Calculated properties

compound & system & theory & remark & result \\
\hline
CH$_3$Br(ads) → CH$_3$(ads) + Br(ads) on tetragonal MoSi$_2$(110) (Mo/Si termination) & - & rev-vdW-DF2 & this method missed its lab check & transition-state energy relative to the adsorbed reactant 0.78 eV; apparent activation energy relative to the gas-phase reactant -0.07 eV \\
surface step SiI$_2$OC(CH$_3$)(CHC(CH$_3$)(O))* → SiIOC(CH$_3$)(CHC(CH$_3$)(O))* + I* on the Co/Si-terminated CoSi$_2$(110) surface & - & rev-vdW-DF2 & this method missed its lab check & transition-state energy relative to the adsorbed reactant 0.08 eV \\
the reaction CH2CNCH2* → CH2NCCH* + H* on Al/Cu-terminated η2-CuAl(001) (axes b < c < a) & - & r2SCAN+rVV10//rev-vdW-DF2 & the same calculation in rev-vdW-DF2 missed its lab check & transition-state energy relative to the adsorbed reactant 1.83 eV \\
reaction Ru(Me-amd)2(CO)2* → Ru(Me-amd)2(CO)* + CO* on Ru(10-15) precovered with 5.9 O per nm² & 1.69 nm² cell, Me-amd: N,N'-dimethylacetamidinate & r2SCAN+rVV10//rev-vdW-DF2 & the same calculation in rev-vdW-DF2 missed its lab check on clean surfaces' barriers; the layer rearranges into a higher form than its reference, and a lower one may exist; the search may have missed a lower arrangement of the layer; only an estimate, as no saddle converged & transition-state energy relative to the adsorbed reactant 0.88 eV; apparent activation energy relative to the gas-phase reactant -3.81 eV \\
decomposition of AlH(CH$_3$)$_2$* to AlH(CH$_3$)* + CH$_3$* on CH$_3$-covered Al/Co-terminated CoAl(110) at 6.6 CH$_3$/nm² & surface cell area 0.91 nm² & RPBE//rev-vdW-DF2 & the layer rearranges into a higher form than its reference, and a lower one may exist; the saddle has no imaginary mode on a rigid slab & transition-state energy relative to the adsorbed reactant 1.19 eV; transition-state energy relative to the separately adsorbed products 0.97 eV \\
Al(CH$_3$)$_2$Cl* fragmentation step giving Al(CH$_3$)Cl* + CH$_3$* on a RuAl(110) slab with an Al/Ru mixed termination & - & optB88-vdW//rev-vdW-DF2 & the same calculation in rev-vdW-DF2 missed its lab check; it probably has a faster way to split & transition-state energy relative to the adsorbed reactant 0.11 eV; apparent activation energy relative to the gas-phase reactant -1.78 eV \\
the reaction Ti(CH3)2Cp2* → Ti(CH3)2(Cp)* + (Cp)* on Si-terminated C54-TiSi2(111) precovered with 8.8 Cl per nm² & 1.82 nm² cell & r2SCAN+rVV10//rev-vdW-DF2 & the same calculation in rev-vdW-DF2 missed its lab check on clean surfaces' barriers; the surface itself rearranges; the layer rearranges into a lower form than its reference; the barrier may be far too high, as the path may not begin at the reactant's lowest pose; counts from the reactant's rearranged layer; the top may be too high, as its layer is in a higher form than the reactant's; may include a further rebuilding of the surface; a lower path may have been missed; only an estimate, as no saddle converged & transition-state energy relative to the adsorbed reactant 2.26 eV \\
reaction SiCH3* → CH3* + Si* on Si-terminated TaSi2(10-12) precovered with 11.8 Si per nm² & surface cell area 1.53 nm² & optB88-vdW//rev-vdW-DF2 & the same calculation in rev-vdW-DF2 missed its lab check on clean surfaces' barriers; the surface itself rearranges; the barrier may be too high, as the path starts above the reactants' lowest state & transition-state energy relative to the adsorbed reactant 1.78 eV; transition-state energy relative to the separately adsorbed products 2.30 eV \\
reaction HfHCpN* → HfH(Cp)* + N* on Hf/N-terminated HfN(100) & - & r2SCAN+rVV10//rev-vdW-DF2 & the same calculation in rev-vdW-DF2 missed its lab check & transition-state energy relative to the adsorbed reactant 2.88 eV \\
the reaction Al(N(CH3)2)2(iPr-amd)* → Al(N(CH3)2)(iPr-amd)* + N(CH3)2* on Al-terminated Ni2Al3(10-11) & iPr-amd: N,N'-diisopropylacetamidinate & rev-vdW-DF2 & this method missed its lab check & transition-state energy relative to the adsorbed reactant 0.42 eV; apparent activation energy relative to the gas-phase reactant -2.10 eV \\
AlI$_3$* → AlI$_2$* + I* on Cl-precovered Al/Sc-terminated Al$_3$Sc(111) (8.6 Cl/nm²) & surface cell area 1.16 nm² & rev-vdW-DF2 & this method missed its lab check on clean surfaces' barriers; the saddle has no imaginary mode on a rigid slab & transition-state energy relative to the adsorbed reactant 0.92 eV \\
reaction Cu(acac)2* → Cu(acac)* + acac* on Al-terminated θ-CuAl2(001) & acac: acetylacetonate & optB88-vdW//rev-vdW-DF2 & the same calculation in rev-vdW-DF2 missed its lab check; the surface itself rearranges; the saddle has no imaginary mode on a rigid slab; it probably has a faster way to split; an earlier saddle may be higher & transition-state energy relative to the adsorbed reactant 0.45 eV \\
elementary step CH$_2$CH(CH$_2$)NH* + * → CH$_2$CH(CH$_2$)N* + H* on NiAl(100) with Al termination & - & rev-vdW-DF2 & this method missed its lab check & transition-state energy relative to the adsorbed reactant 1.72 eV \\
splitting of adsorbed CH$_3$CH$_2$CHC into adsorbed CH$_3$CHCHC and one hydrogen adatom on the silicon-terminated (210) face of HfSi (axis lengths b < c < a) & - & optB88-vdW//rev-vdW-DF2 & the same calculation in rev-vdW-DF2 missed its lab check & transition-state energy relative to the adsorbed reactant 0.56 eV \\
CH$_3$C(C)CH$_3$* → CH$_3$C(C)CH$_2$* + H* step on Al-terminated D0₂₃-ZrAl$_3$(110) & - & r2SCAN+rVV10//rev-vdW-DF2 & the same calculation in rev-vdW-DF2 missed its lab check & transition-state energy relative to the adsorbed reactant 1.40 eV \\
the reaction SiH3Cl* → SiH3* + Cl* on Si-terminated NiSi2(111) precovered with 5.2 CH2CHCH2 per nm² & 1.15 nm² cell & RPBE//rev-vdW-DF2 & the surface itself rearranges; the layer has a lower arrangement that the search missed; the layer rearranges into a higher form than its reference, and a lower one may exist; the search may have missed a lower arrangement of the layer; only an estimate, as no saddle converged; the reactant is unbound in this method, so this means little & transition-state energy relative to the adsorbed reactant 3.10 eV \\
the reaction SiClN(CH3)2* → SiN(CH3)2* + Cl* on Sc/Si-terminated ScSi(010) (axes c < a < b) & - & rev-vdW-DF2 & this method missed its lab check; the saddle is mainly another motion than the bond's breaking & transition-state energy relative to the adsorbed reactant 0.02 eV \\
the reaction Rh(CH2CHCH2)3* → Rh(CH2CHCH2)2* + CH2CHCH2* on Rh(100) & - & RPBE//rev-vdW-DF2 & a bond is so stretched that an adsorbate may be little more than its pieces; the path may not begin at the reactant's pose; it probably has a faster way to split; the saddle is mainly another motion than the bond's breaking & transition-state energy relative to the adsorbed reactant 0.10 eV \\
reaction Al(CH3)* → Al* + CH3* on Al/Ir-terminated IrAl(110) precovered with 9.8 Al per nm² & surface cell area 1.02 nm² & optB88-vdW//rev-vdW-DF2 & the same calculation in rev-vdW-DF2 missed its lab check on clean surfaces' barriers; an adsorbed state may be short-lived; the search may have missed a lower arrangement of the layer & transition-state energy relative to the adsorbed reactant 0.50 eV \\
dissociation of adsorbed SiH$_3$CH$_3$ into SiH$_2$CH$_3$* and H* on Ni-terminated δ-Ni$_2$Si(100) (lattice parameters b < a < c) bearing 13.4 Si atoms per nm² & surface cell area 1.05 nm² & r2SCAN+rVV10//rev-vdW-DF2 & the same calculation in rev-vdW-DF2 missed its lab check on clean surfaces' barriers; the surface itself rearranges & transition-state energy relative to the adsorbed reactant 0.37 eV; transition-state energy relative to the separately adsorbed products 2.21 eV; apparent activation energy relative to the gas-phase reactant -0.01 eV \\
CHCCHCHCO(a) → CHCHCCH(a) + CO(a) on the platinum (111) surface & - & RPBE//rev-vdW-DF2 & - & transition-state energy relative to the adsorbed reactant 0.63 eV \\
fragmentation of surface-bound Ir(CH$_2$CHCH$_2$)(CO)$_3$ into surface-bound Ir(CO)$_3$ and CH$_2$CHCH$_2$ on the (211) face of iridium initially covered by 2.2 CH$_2$CHCH$_2$/nm² & surface cell area 1.82 nm² & RPBE//rev-vdW-DF2 & it may split as it lands; only an estimate, as no saddle converged & transition-state energy relative to the adsorbed reactant 0.53 eV \\
reaction Ni(CH2CHCH2)(Cp)* → Ni(CH2CHCH2)* + (Cp)* on Ni/Si-terminated NiSi(111) precovered with 5.2 Cl per nm² & surface cell area 1.16 nm² & rev-vdW-DF2 & this method missed its lab check on clean surfaces' barriers; the saddle has no imaginary mode on a rigid slab; the layer rearranges into a higher form than its reference, and a lower one may exist; the search may have missed a lower arrangement of the layer; DFT didn't follow the whole path & transition-state energy relative to the adsorbed reactant 0.66 eV; apparent activation energy relative to the gas-phase reactant -0.03 eV \\
surface reaction HCOOH_ads → COOH_ads + H_ads on Mo(110) with 2.9 × 10¹⁴ cm⁻² of preadsorbed (CH$_3$)$_3$CN & surface cell area 1.75 nm² & optB88-vdW//rev-vdW-DF2 & the same calculation in rev-vdW-DF2 missed its lab check on clean surfaces' barriers & transition-state energy relative to the adsorbed reactant 0.21 eV; transition-state energy relative to the separately adsorbed products 0.89 eV \\
Nb(CH$_3$)$_3$Cl$_2$* scission to Nb(CH$_2$)(CH$_3$)$_2$Cl$_2$* + H* on Si-terminated NbSi$_2$ (10$\bar{1}$2) precovered by 9.8 H nm⁻² & surface cell area 1.53 nm² & r2SCAN+rVV10//rev-vdW-DF2 & the same calculation in rev-vdW-DF2 missed its lab check on clean surfaces' barriers; the layer rearranges into a higher form than its reference, and a lower one may exist; the surface itself rearranges & transition-state energy relative to the adsorbed reactant 0.48 eV \\
the reaction SiI3N(CH3)2* → SiI2N(CH3)2* + I* on Si/Ti-terminated Ti5Si3(0001) & - & rev-vdW-DF2 & this method missed its lab check; the program warned about an electronic state; it probably has a faster way to split; the saddle is mainly another motion than the bond's breaking & transition-state energy relative to the adsorbed reactant 0.03 eV; apparent activation energy relative to the gas-phase reactant -1.97 eV \\
O elimination from adsorbed CH$_3$C(O)CHC(CH$_2$)O to adsorbed CH$_3$C(O)CHCCH$_2$ on Si-terminated PtSi(011) (lattice axes b < a < c) carrying 15.8 preadsorbed Si/nm² & surface cell area 1.58 nm² & optB88-vdW//rev-vdW-DF2 & the same calculation in rev-vdW-DF2 missed its lab check on clean surfaces' barriers; the surface itself rearranges; the layer rearranges into a higher form than its reference, and a lower one may exist; the search may have missed a lower arrangement of the layer; the barrier may be too low, as DFT didn't follow the whole path & transition-state energy relative to the adsorbed reactant 0.59 eV; transition-state energy relative to the separately adsorbed products 1.11 eV \\
the reaction Mo(NH3)(PF3)4* → Mo(PF3)4* + NH3* on Mo/N-terminated β-Mo2N(001) & - & rev-vdW-DF2 & this method missed its lab check; further bonds break past the saddle & transition-state energy relative to the adsorbed reactant 0.44 eV \\
the reaction Si2H6* → 2 SiH3* on Co/Si-terminated CoSi(100) precovered with 1.9 (EtCp) per nm² & 1.56 nm² cell & r2SCAN+rVV10//rev-vdW-DF2 & the same calculation in rev-vdW-DF2 missed its lab check on clean surfaces' barriers; it may split as it lands; the barrier may be too high, as the path starts above the reactants' lowest state; a lower path, on which other bonds change too, may exist; the slab's lower magnetic state isn't used & transition-state energy relative to the adsorbed reactant 1.33 eV \\
step SiH$_2$Cl$_2$* → SiH$_2$Cl* + Cl* on Si-precovered CsCl-type RuSi(110) (Ru/Si termination, 14.4 Si nm⁻²) & surface cell area 0.97 nm² & optB88-vdW//rev-vdW-DF2 & the same calculation in rev-vdW-DF2 missed its lab check on clean surfaces' barriers & transition-state energy relative to the adsorbed reactant 0.98 eV; apparent activation energy relative to the gas-phase reactant 0.51 eV \\
dissociation of adsorbed WOF$_4$ into WF$_4$* and O* on Si-terminated WSi$_2$(112) (tetragonal phase) bearing 4.8 CH$_3$ per nm² & surface cell area 1.24 nm² & rev-vdW-DF2 & this method missed its lab check on clean surfaces' barriers; the surface itself rearranges; the layer rearranges into a higher form than its reference, and a lower one may exist; a lower path may have been missed; DFT didn't follow the whole path & transition-state energy relative to the adsorbed reactant 1.43 eV; apparent activation energy relative to the gas-phase reactant 1.07 eV \\